formula	system	theory	remark	result
Ti(0001) with 7.6 F per nm² on its terrace	etch step *TiF3 + *F → TiF4(g) (the Ti is an adatom, and takes F from the terrace), 1.19 nm² cell	rev-vdW-DF2//r²SCAN+rVV10	not checked against measurements; its electronic state is in doubt; r2SCAN+rVV10's magnetism here may be an artefact	reaction energy with the separated products as the final state 3.86 eV; ΔE<sub>rxn</sub> before desorption of the products 0.41 eV; desorption energy (E<sub>des</sub>) of the gas-phase product 3.45 eV
amorphous mixed oxide of indium, gallium and zinc in the atomic proportions 10:1:1	O atom (bonded to 3 In and 1 Zn at 2.09 to 2.27 Å), no defects, quench #7	HSE06 on r²SCAN geometries	such values missed their lab check; a learned potential made the glass	¹⁷O quadrupole coupling C_Q (eQV_zz/h) -3.39 MHz
zinc-blende indium monophosphide	nearest-neighbor v<sub>P</sub>–N<sub>P</sub> pair, charge +3, atom: In with 1 N at 2.16 Å, 2 P at 2.53 Å and 1 In at 3.40 Å, 2.2 Å from the defect	DFT-r2SCAN	-	ground-state q<sub>Bader</sub>(In) 0.93 e; Δq<sub>Bader</sub>(In) relative to the pristine bulk 0.11 e
low quartz (silicon(IV) oxide)	nearest-neighbor N<sub>O</sub>–Hf<sub>Si</sub> pair, charge +1, spin 1, about C1 symmetry, nucleus: N with 1 Si at 1.81 Å and 1 Hf at 2.33 Å, part of the defect and with the most spin	DD-PBE0 on HSE06 geometries	-	isotropic ¹⁴N hfcc 27.4 MHz; nitrogen-14 anisotropic hyperfine parameter (A∥ − a)/2 -22.3 MHz; ¹⁴N NQCC -4.83 MHz; spin density integrated over the atom's Voronoi cell 1.878 electrons
HfO<sub>2</sub>(-111) (monoclinic, hydroxylated, terminal OH 2.3/nm², bridging OH 2.3/nm²)	band of the Al-O stretch of OH bonded to Al and Hf (mixed with the rock of CH2 bonded to Al and C; one mode per cell) at the reacting site after the step O-H* + AlEt3 → O-AlEt2* + C2H6, supercell cross-section 1.3 nm²	r²SCAN+rVV10	the product may have lower forms	average length of the stretching bonds 1.840 Å; Cartesian IFC between the bonded atoms in the bond direction 9.0 eV/Å²; fraction of the band's vibrational character from the assigned motion 35 %
H interstitial in amorphous In-Si-Zn-O (In:Si:Zn = 3:1:2)	145-atom supercell, sample 4, E<sub>F</sub> at the CBM, referenced to ½H<sub>2</sub>	HSE06 (relaxed in HSE06)	a learned potential made the glass; not checked against measurements; includes a lasting rearrangement of the glass	formation energy of a hydroxyl with two nearby trapped electrons at the most stable site in charge state -1 0.01 eV
the reaction IrCl3* → IrCl2* + Cl* on Si-terminated IrSi(011) (axes b < a < c) precovered with 8.3 I per nm²	1.57 nm² cell	r²SCAN+rVV10//rev-vdW-DF2	the same calculation in rev-vdW-DF2 missed its lab check on clean surfaces' barriers; the layer rearranges into a higher form than its reference, and a lower one may exist; any barrier to entering the layer is left out; only an estimate, as no saddle converged	saddle-point energy with respect to the gaseous reactant -2.36 eV
Ru(PF<sub>3</sub>)<sub>5</sub>(a) → Ru(PF<sub>3</sub>)<sub>4</sub>(a) + PF<sub>3</sub>(a) on oxygen-precovered ruthenium (0001) at 5.0 O nm⁻²	cell cross-section 1.59 nm^2	harmonic transition-state theory on RPBE//rev-vdW-DF2	the barrier may be too high, as the path starts above the reactants' lowest state; may be too fast, as any rise to the separated fragments isn't counted; further bonds break past the saddle	base-10 logarithm of the reaction probability per incident gas molecule at 300 °C, if not blocked by the layer -37.8
[Ge(OH)<sub>5</sub>]⁻ + C<sub>6</sub>H<sub>6</sub>O<sub>3</sub> = [Ge(C<sub>6</sub>H<sub>5</sub>O<sub>3</sub>)(OH)<sub>4</sub>]⁻ + H<sub>2</sub>O (aqueous)	ligand, in any protonation state: maltolate	ωB97M-V/SMD//B3LYP-D4 with 12 explicit outer waters plus a DLPNO-CCSD(T) correction found without them	not checked against measurements, and ωB97M-V/SMD's mean absolute error on binding constants is 2.5 log units	log K<sub>eq</sub> at 25 °C 7.6
non-crystalline SiC hydrogenated to 42 at.% H (cell formula Si<sub>40</sub>C<sub>44</sub>H<sub>60</sub>)	reaction Si-Si + H2S → Si-SH + H-Si of one molecule with one Si-Si bond, at one 2.39 Å bond picked for a low product, with the attacked Si bonded to 2 C and 2 Si, and the leaving Si to 1 H, 2 C and 1 Si at angles of 98°, 116° and 116° to the bond, before the molecule comes	r²SCAN+rVV10	the glass is a bond-switching model	Bader atomic charge Q of the attacked silicon centre 1.65 e; leaving Si Bader charge 2.00 e
inward diffusion of Si at the Rh(111) surface	1.8 Si atoms/nm², from its most stable site on the surface to that 2.15 to 4.3 Å deep	rev-vdW-DF2 + harmonic transition-state theory	not checked against measurements; the saddle leads to a state with a displaced host atom	log10 k (k in s⁻¹) at 200 °C -22.3; log10 k (k in s⁻¹) at 300 °C -16.2; log10 k (k in s⁻¹) at 400 °C -11.9
transition state 1 in the aqueous-phase Si–O scission of the SiO<sub>2</sub> model cluster SiF<sub>3</sub>-OSiH<sub>3</sub> by H<sub>3</sub>PO<sub>4</sub>	2 further explicit waters, etchant at 1 mol/L, associative path; at this point: Si-O forms	ωB97M-V/SMD//B3LYP-D4	-	Si-O Wiberg bond order (bond to the leaving group) 0.77; partial charge on the central Si from IAO population analysis 2.08 e; IAO atomic charge on the departing O atom -1.02 e; Wiberg bond index of the forming Si–O bond 0.21
zinc-blende gallium monophosphide	nearest-neighbor Mg<sub>Ga</sub>–Cd<sub>Ga</sub> pair, charge -1, spin 1/2, about Cs symmetry, nucleus: P with 4 Ga at 2.35 to 2.37 Å, 3.75 Å from the atom with the most spin, mean of 2 alike	DFT-HSE06	the isotropic part lacks core polarization	weakest principal phosphorus-31 hyperfine coupling 0.22 MHz; ³¹P A-tensor principal component of second-largest magnitude 0.36 MHz; ³¹P principal hyperfine coupling constant (largest in magnitude) 28.4 MHz
fluorite calcium difluoride	H<sub>i</sub> center, charge +1, D2h symmetry, local vibrational mode: the highest of 3, an asymmetric F-H-F stretch	PBEsol at r²SCAN's lattice	rough, as the stretch pulls hard on its neighbours	ν<sub>harm</sub> 1823 1/cm
F diffusion along the coincidence interface of W(001) with TiN(001)	8:9 coincidence cell, rotation angle 45°, TiN strained by -0.2% and -0.2%	RPBE	the same calculation in r2SCAN missed its lab check; an idealized interface	energy penalty for substitutional occupancy by F relative to its most stable state there 0.00 eV; relative energy of the substitutional F–vacancy pair on W sites, referenced to the most stable F state there 0.45 eV; energy of interstitial F above the most favourable F configuration there 0.13 eV
homogeneous gas reaction in which IrCl(CO)<sub>3</sub> oxidatively adds SiH<sub>2</sub>Cl<sub>2</sub> to afford Ir(SiH<sub>2</sub>Cl)Cl<sub>2</sub>(CO)<sub>3</sub>	-	PBE0-D3(BJ)//ωB97X-D3(BJ)	the same calculation in ωB97M-V missed its lab check on activation energies	activation enthalpy at 298 K relative to the separated reactants on the singlet surface 94.8 kJ/mol